First-principles data

With r2SCAN+rVV10, we obtain for C₁₂H₂₄N₆O₆S₄ (P1̄, #2) a calculated energy gap of 3.68 eV. Calculations on GeSi₂S₆ (C2/c, #15) with r2SCAN shifted to the HSE06 gap yield an E_onset (direct absorption, α = 1/μm) of 3.24 eV, a calculated excess of the optical onset over the energy gap of 0.47 eV, an E_onset (direct absorption, α = 10/μm) of 3.57 eV, an α_dir(589 nm) of 0.00 per μm and an ideal PCE at 0.5 μm absorber thickness (direct transitions only) of 2.3 %. Calculations on Tl₂SiS₃ (C2/m, #12) with r2SCAN+rVV10 yield a me* of 0.55 mₑ. With r²SCAN, we obtain for NbPd₃ (P6₃/mmc, #194) an avg. Bader vol. (Nb) of 12.8 Å^3 and an avg. Bader vol. (Pd) of 16.1 Å^3.